DFT results

aluminum at the (11-22)[1-100] symmetric tilt grain boundary in hcp ruthenium, most stable site, solute coverage of 1 atom per 0.95 nm² by r²SCAN => minimum Al-Ru distance from the solute 2.63 Å, q<sub>Bader</sub> of the Al solute 1.96 e, site volume of the Al solute from Voronoi tessellation 14.6 Å³